Computed values

Formula; Symmetry; System; Method; Remark; Result
rubidium graphite(10-10) slab; P6/mmm; 8.5 Å thick film; LDA; -; "average distance from each atom to its closest neighbor 1.580 Å; vertical distance between the film's topmost and bottommost nuclei 9.089 Å; minimum distance between any two atoms 1.414 Å"
SnSiO4; P-421m; (100) surface, 4.5 Å film; RPBE; doubtful: it includes the strain energy of another functional's geometry; surface energy per unit area 0.1 J/m^2
Au₅Sn; R32; Cd-for-Sn substitution, site fraction 1/4; PBEsol; -; "lattice parameter a 5.051 Å; cell length c 14.45 Å; avg. dopant–NN distance (12 neighbors) 2.916 Å; volume change per atom -0.628 %"
AlIn₃Sb₂Bi₂; Fmm2; -; PBE+D3; doubtful: it includes the strain energy of another functional's geometry; energy of mixing ΔE_mix (reference states: In₂SbBi and Al₂SbBi, both in space group P4mm) 17.73 meV per atom
SnSi2CGe2; I-4m2; (100) surface, 7.3 Å film; PBE; doubtful; average DOS within approximately ±0.2 eV of the Fermi level 0.373 states/eV per atom
Th₅Bi₃; P6₃/mcm; Sn-for-Bi substitution, 8.33% Sn-doped; r2SCAN; -; "lattice parameter a 9.517 Å; cell length c 6.529 Å; avg. dopant–NN distance (11 neighbors) 3.450 Å; volume change per atom 0.115 %"
InSbTeSe2; -; sheet; PET-OMat-S+D3(BJ) (machine-learned potential); -; enthalpy of mixing from the two-dimensional end members InSbTe₃ and InSbSe₃ of the same structure type 22.07 meV per atom
ScBi3O4Se2; Amm2; -; LDA; -; direction-averaged hole mass m_h (harmonic mean) 0.692 m_e